Calculated properties

reaction Ru(acac)2(CO)2* → Ru(CH3C(O)CHC(CH2)O)(acac)(CO)2* + H* on Ru(0001) precovered with 5.0 H per nm², 1.59 nm² cell, acac: acetylacetonate
functional: harmonic transition-state theory on r2SCAN+rVV10//rev-vdW-DF2
remark: the same calculation in rev-vdW-DF2 missed its lab check on clean surfaces' barriers; the search may have missed a lower arrangement of the layer; may be too fast, as any rise to the separated fragments isn't counted
log10 kf(200 °C) in s⁻¹: 13.0
log10 kf(300 °C) in s⁻¹: 13.1
log10 kf(400 °C) in s⁻¹: 13.1

Ir(PF3)2* → Ir(PF3)* + PF3* on Si-terminated IrSi(011) (lattice parameters b < a < c)
functional: harmonic transition-state theory on r2SCAN+rVV10//rev-vdW-DF2
remark: the same calculation in rev-vdW-DF2 missed its lab check on barriers
log10 kf(200 °C) in s⁻¹: -2.4
log10 kf(300 °C) in s⁻¹: 0.2
log10 kf(400 °C) in s⁻¹: 2.1
log₁₀(k_−1/s⁻¹), reverse step, per site with θ = 1 for each reacting adsorbate, T = 300 °C: 5.7

reaction Al(CH3)2ClI(a) → Al(CH3)2Cl(a) + I(a) on Al-terminated γ-TiAl(110)
functional: harmonic transition-state theory on r2SCAN+rVV10//rev-vdW-DF2
remark: the same calculation in rev-vdW-DF2 missed its lab check on barriers; the slab's lower magnetic state isn't used
log10 kf(200 °C) in s⁻¹: 6.3
log10 kf(300 °C) in s⁻¹: 7.4
log10 kf(400 °C) in s⁻¹: 8.2
log₁₀(k_−1/s⁻¹), reverse step, per site with θ = 1 for each reacting adsorbate, T = 300 °C: 5.3

bond scission of adsorbed CCHCHCCCHO that gives CCHCHCCCO* and H* on molybdenum (111)
functional: harmonic transition-state theory on optB88-vdW//rev-vdW-DF2
remark: the same calculation in rev-vdW-DF2 missed its lab check on barriers
log10 kf(200 °C) in s⁻¹: 6.9
log10 kf(300 °C) in s⁻¹: 8.0
log10 kf(400 °C) in s⁻¹: 8.8
log₁₀(k_−1/s⁻¹), reverse step, per site with θ = 1 for each reacting adsorbate, T = 300 °C: 4.8

the reaction Al(CH3)3Cl* + CoCl* → Al(CH3)2Cl* + Co(CH3)Cl* on Al/Co-terminated CoAl(110)
functional: harmonic transition-state theory on optB88-vdW//rev-vdW-DF2
remark: the same calculation in rev-vdW-DF2 missed its lab check on barriers; the program warned about an electronic state; the path may rise further; only an estimate, as no saddle converged
log10(kf/s⁻¹) at 200 °C, per site at unit coverages: 4.4
log10(kf/s⁻¹) at 300 °C, per site at unit coverages: 5.7
log10(kf/s⁻¹) at 400 °C, per site at unit coverages: 6.7
log₁₀(k_−1/s⁻¹), reverse step, per site with θ = 1 for each reacting adsorbate, T = 300 °C: 3.4

the reaction CH3CHCH2* → CH3CHCH* + H* on Rh(111)
functional: harmonic transition-state theory on RPBE//rev-vdW-DF2
log10 kf(200 °C) in s⁻¹: 8.5
log10 kf(300 °C) in s⁻¹: 9.3
log10 kf(400 °C) in s⁻¹: 9.8
log₁₀(k_−1/s⁻¹), reverse step, per site with θ = 1 for each reacting adsorbate, T = 300 °C: 8.1
log10 of the reaction probability per incident gas molecule at 300 °C: -5.6

the reaction Mo((CH3)3CNH2)(NH2)* → Mo(NH2)* + (CH3)3CNH2* on Mo/N-terminated β-Mo2N(001)
functional: harmonic transition-state theory on rev-vdW-DF2
remark: this method missed its lab check on barriers; an earlier saddle may be higher
log10 kf(200 °C) in s⁻¹: 4.1
log10 kf(300 °C) in s⁻¹: 5.6
log10 kf(400 °C) in s⁻¹: 6.8
log₁₀(k_−1/s⁻¹), reverse step, per site with θ = 1 for each reacting adsorbate, T = 300 °C: 6.0

Al(N(CH3)2)F* → AlF* + N(CH3)2* on the Al/Rh-terminated RhAl(110) surface
functional: harmonic transition-state theory on rev-vdW-DF2
remark: this method missed its lab check on barriers
log10 kf(200 °C) in s⁻¹: 5.9
log10 kf(300 °C) in s⁻¹: 7.0
log10 kf(400 °C) in s⁻¹: 7.9
log₁₀(k_−1/s⁻¹), reverse step, per site with θ = 1 for each reacting adsorbate, T = 300 °C: 10.6

Ir(111): O2* → 2 O*
functional: harmonic transition-state theory on optB88-vdW//rev-vdW-DF2
remark: the same calculation in rev-vdW-DF2 missed its lab check on barriers
log10 kf(200 °C) in s⁻¹: 12.2
log10 kf(300 °C) in s⁻¹: 12.4
log10 kf(400 °C) in s⁻¹: 12.5
log₁₀(k_−1/s⁻¹), reverse step, per site with θ = 1 for each reacting adsorbate, T = 300 °C: -8.1
log10 of the reaction probability per incident gas molecule at 300 °C: 0.0

bond scission of adsorbed (CH3)2NNH2 that gives CH3N(CH2)NH2* and H* on copper (111)
functional: harmonic transition-state theory on RPBE//rev-vdW-DF2
remark: the reactant is unbound in this method, so this means little
log10 kf(200 °C) in s⁻¹: 2.5
log10 kf(300 °C) in s⁻¹: 4.4
log10 kf(400 °C) in s⁻¹: 5.7

decomposition of chemisorbed or physisorbed NH3 to surface-bound NH2 and H on Ni/Si-terminated NiSi(111)
functional: harmonic transition-state theory on RPBE//rev-vdW-DF2
log10 kf(200 °C) in s⁻¹: 6.0
log10 kf(300 °C) in s⁻¹: 7.1
log10 kf(400 °C) in s⁻¹: 7.9
log₁₀(k_−1/s⁻¹), reverse step, per site with θ = 1 for each reacting adsorbate, T = 300 °C: 1.3
log10 of the reaction probability per incident gas molecule at 300 °C: -2.9

reaction Co(tmeda)Cl2* → Co(CH3N(CH2)CH2CH2N(CH3)CH3)Cl2* + H* on Si-terminated CoSi2(111), tmeda: tetramethylethylenediamine
functional: harmonic transition-state theory on r2SCAN+rVV10//rev-vdW-DF2
remark: the same calculation in rev-vdW-DF2 missed its lab check on barriers
log10 kf(200 °C) in s⁻¹: 4.2
log10 kf(300 °C) in s⁻¹: 5.7
log10 kf(400 °C) in s⁻¹: 6.7
log₁₀(k_−1/s⁻¹), reverse step, per site with θ = 1 for each reacting adsorbate, T = 300 °C: 7.3
log10 of the reaction probability per incident gas molecule at 300 °C: 0.0

splitting of chemisorbed SiBr3I into adsorbed SiBr3 and an iodine adatom on Si-terminated C54-type TiSi2(111)
functional: harmonic transition-state theory on optB88-vdW//rev-vdW-DF2
remark: the same calculation in rev-vdW-DF2 missed its lab check on barriers
log10 kf(200 °C) in s⁻¹: 10.8
log10 kf(300 °C) in s⁻¹: 11.1
log10 kf(400 °C) in s⁻¹: 11.3
log₁₀(k_−1/s⁻¹), reverse step, per site with θ = 1 for each reacting adsorbate, T = 300 °C: 0.3
log10 of the reaction probability per incident gas molecule at 300 °C: -1.0

Al(CH3)2BrCl(ads) → Al(CH3)BrCl(ads) + CH3(ads) on Al3Ti(110) with Al termination
functional: harmonic transition-state theory on RPBE//rev-vdW-DF2
log10 kf(200 °C) in s⁻¹: -0.3
log10 kf(300 °C) in s⁻¹: 1.8
log10 kf(400 °C) in s⁻¹: 3.2
log₁₀(k_−1/s⁻¹), reverse step, per site with θ = 1 for each reacting adsorbate, T = 300 °C: -0.6

reaction SiCl2CH3* → SiClCH3* + Cl* on Ru/Si-terminated CsCl-type RuSi(110)
functional: harmonic transition-state theory on optB88-vdW//rev-vdW-DF2
remark: the same calculation in rev-vdW-DF2 missed its lab check on barriers
log10 kf(200 °C) in s⁻¹: 5.0
log10 kf(300 °C) in s⁻¹: 6.4
log10 kf(400 °C) in s⁻¹: 7.3
log₁₀(k_−1/s⁻¹), reverse step, per site with θ = 1 for each reacting adsorbate, T = 300 °C: 10.2

scission of chemisorbed Ti(CH3NCH2) into adsorbed Ti and adsorbed CH3NCH2 on N/Ti-terminated TiN(100)
functional: harmonic transition-state theory on optB88-vdW//rev-vdW-DF2
remark: the same calculation in rev-vdW-DF2 missed its lab check on barriers
log10 kf(200 °C) in s⁻¹: -7.1
log10 kf(300 °C) in s⁻¹: -3.6
log10 kf(400 °C) in s⁻¹: -1.2
log₁₀(k_−1/s⁻¹), reverse step, per site with θ = 1 for each reacting adsorbate, T = 300 °C: 9.6

reaction ScBr3* + AlCl2* → AlBrCl2* + ScBr2* on the Al/Sc-terminated Al3Sc(111) surface
functional: harmonic transition-state theory on rev-vdW-DF2
remark: this method missed its lab check on barriers; the barrier may be too low, as DFT didn't follow the whole path
log10(kf/s⁻¹) at 200 °C, per site at unit coverages: 4.0
log10(kf/s⁻¹) at 300 °C, per site at unit coverages: 5.7
log10(kf/s⁻¹) at 400 °C, per site at unit coverages: 6.8
log₁₀(k_−1/s⁻¹), reverse step, per site with θ = 1 for each reacting adsorbate, T = 300 °C: 13.1

Al(CH3)3* + RuCl2(CO)3* → Al(CH3)3Cl* + RuCl(CO)3* on RuAl(100) (Al termination)
functional: harmonic transition-state theory on RPBE//rev-vdW-DF2
remark: no saddle, as the path falls straight to the products
log10(kf/s⁻¹) at 200 °C, per site at unit coverages: 9.6
log10(kf/s⁻¹) at 300 °C, per site at unit coverages: 10.0
log10(kf/s⁻¹) at 400 °C, per site at unit coverages: 10.4

surface reaction SiH2N(C(CH3)(NCH3))(CH3)(ads) → SiHN(C(CH3)(NCH3))(CH3)(ads) + H(ads) on CoSi(100) (Co/Si termination)
functional: harmonic transition-state theory on rev-vdW-DF2
remark: this method missed its lab check on barriers
log10 kf(200 °C) in s⁻¹: 10.0
log10 kf(300 °C) in s⁻¹: 10.6
log10 kf(400 °C) in s⁻¹: 11.1
log₁₀(k_−1/s⁻¹), reverse step, per site with θ = 1 for each reacting adsorbate, T = 300 °C: 13.1

decomposition of adsorbed cyclo[CH(SiH)CHCHCHCH] to adsorbed cyclo[CH(Si)CHCHCHCH] and adsorbed H on Si-terminated PtSi(011) (cell axes b < a < c)
functional: harmonic transition-state theory on RPBE//rev-vdW-DF2
log10 kf(200 °C) in s⁻¹: 9.0
log10 kf(300 °C) in s⁻¹: 9.8
log10 kf(400 °C) in s⁻¹: 10.3
log₁₀(k_−1/s⁻¹), reverse step, per site with θ = 1 for each reacting adsorbate, T = 300 °C: 6.3

bond scission of adsorbed WOF4 that gives WOF3* and F* on tungsten (110)
functional: harmonic transition-state theory on optB88-vdW//rev-vdW-DF2
remark: the same calculation in rev-vdW-DF2 missed its lab check on barriers
log10 kf(200 °C) in s⁻¹: 11.5
log10 kf(300 °C) in s⁻¹: 11.7
log10 kf(400 °C) in s⁻¹: 11.9
log₁₀(k_−1/s⁻¹), reverse step, per site with θ = 1 for each reacting adsorbate, T = 300 °C: 4.7
log10 of the reaction probability per incident gas molecule at 300 °C: 0.0

the reaction C6H6* → cyclo[CCHCHCHCHCH]* + H* on Co(0001)
functional: harmonic transition-state theory on r2SCAN+rVV10//rev-vdW-DF2
remark: the same calculation in rev-vdW-DF2 missed its lab check on barriers
log10 kf(200 °C) in s⁻¹: 3.9
log10 kf(300 °C) in s⁻¹: 5.5
log10 kf(400 °C) in s⁻¹: 6.7
log₁₀(k_−1/s⁻¹), reverse step, per site with θ = 1 for each reacting adsorbate, T = 300 °C: 8.7
log10 of the reaction probability per incident gas molecule at 300 °C: 0.0

cyclo[CH2CH2CH2CHCH](ads) → cyclo[CH2CH2CHCHCH](ads) + H(ads) on the Ni-terminated (100) surface of δ-Ni2Si, indexed with b < a < c
functional: harmonic transition-state theory on r2SCAN+rVV10//rev-vdW-DF2
remark: the same calculation in rev-vdW-DF2 missed its lab check on barriers
log10 kf(200 °C) in s⁻¹: 5.6
log10 kf(300 °C) in s⁻¹: 7.0
log10 kf(400 °C) in s⁻¹: 7.9
log₁₀(k_−1/s⁻¹), reverse step, per site with θ = 1 for each reacting adsorbate, T = 300 °C: 9.3
log10 of the reaction probability per incident gas molecule at 300 °C: 0.0

dissociation of adsorbed SiClI into SiCl* and I* on Si-terminated TaSi2(10-12)
functional: harmonic transition-state theory on RPBE//rev-vdW-DF2
log10 kf(200 °C) in s⁻¹: 11.9
log10 kf(300 °C) in s⁻¹: 12.1
log10 kf(400 °C) in s⁻¹: 12.1

AlH(CH3)* → Al(CH3)* + H* on the Al-terminated θ-CuAl2(001) surface
functional: harmonic transition-state theory on RPBE//rev-vdW-DF2
remark: the surface itself rearranges
log10 kf(200 °C) in s⁻¹: 9.2
log10 kf(300 °C) in s⁻¹: 10.0
log10 kf(400 °C) in s⁻¹: 10.6
log₁₀(k_−1/s⁻¹), reverse step, per site with θ = 1 for each reacting adsorbate, T = 300 °C: 12.1